* ordered In₀.₂Al₀.₈P (space group I4̄): r²SCAN hole effective mass (harmonic mean over directions) 0.344 m_e, polycrystalline shear modulus in the Voigt-Reuss-Hill approximation 48.32 GPa, Young's modulus (Voigt–Reuss–Hill average) 122.2 GPa, elastic tensor component C11 140.7 GPa, elastic tensor component C12 53.63 GPa
* AsLaMgO (space group P4/nmm): r²SCAN+rVV10 (remark: doubtful) hole effective mass (harmonic mean over directions) 0.485 m_e
* ClCs₂KO (space group P4/mmm): GGA-PBEsol hole effective mass (harmonic mean over directions) 0.809 m_e, polycrystalline shear modulus in the Voigt-Reuss-Hill approximation 9.95 GPa, Young's modulus (Voigt–Reuss–Hill average) 25.36 GPa, elastic tensor component C11 39.66 GPa, elastic tensor component C12 7.75 GPa
* Cd₃N₄W (space group I4̄2m): LDA (remark: doubtful) hole effective mass (harmonic mean over directions) 0.862 m_e
* NaInO2 (space group R-3m): PBEsol+U (remark: doubtful) hole effective mass (harmonic mean over directions) 1.520 m_e
* AuBaCaSb (space group F4̄3m): GGA-PBEsol hole effective mass (harmonic mean over directions) 0.214 m_e, polycrystalline shear modulus in the Voigt-Reuss-Hill approximation 13.74 GPa, Young's modulus (Voigt–Reuss–Hill average) 37.22 GPa, elastic tensor component C11 79.75 GPa, elastic tensor component C12 24.16 GPa
* AlNaTe₄Zn₂ (space group I4̄2m): GGA-PBEsol hole effective mass (harmonic mean over directions) 0.289 m_e, polycrystalline shear modulus in the Voigt-Reuss-Hill approximation 11.49 GPa, Young's modulus (Voigt–Reuss–Hill average) 31.37 GPa, elastic tensor component C11 51.75 GPa, elastic tensor component C12 32.07 GPa
* Cd₂Mg₃O₆Zn (space group Amm2): mTASK hole effective mass (harmonic mean over directions) 1.970 m_e